Benchmark for CsCl-type YbCd

### Lattice constant a
| source | value | notes |
|---|---|---|
| r²SCAN | 3.743 Å | calculated |
| measured | 3.809 Å | CsCl type, 298 K |